Calculated properties

Within DFT (r2SCAN), Hf4GaSi (P4/mcc) is found to have a formation energy of -0.63 eV atom⁻¹.

KAcTe2 (No. 194) was studied in r²SCAN+rVV10, where its DOS-weighted average of E − E_VBM over occupied Te 5s states equals -9.50 eV, its occupation n_5p per Te atom equals 4.7 and its DOS-weighted average of E − E_VBM over occupied Te 5p states equals -1.13 eV.

Within DFT (r2SCAN), Ni8Sn (No. 139) is found to have an unscreened plasma energy of the conduction electrons of 5.24 eV, a lowest bulk plasmon energy of 12.21 eV, a quasi-static Q_LSPR (−ε1/ε2) at 633 nm of 0.62, a solar absorptance of an opaque sample of 31 %, a light transmittance τv of a 10 nm layer of 24 % and a spectral width of the indefinite-permittivity range of 0.00 eV.

C8H2Cu2N12O (No. 15) was studied in r²SCAN+rVV10, where its shear modulus G equals 11.4 GPa, its E-modulus equals 29.7 GPa, its Poisson's ratio equals 0.31, its calculated density equals 2.16 g/cm3, its bulk modulus under hydrostatic loading equals 24.6 GPa and its universal elastic anisotropy (AU) equals 2.3.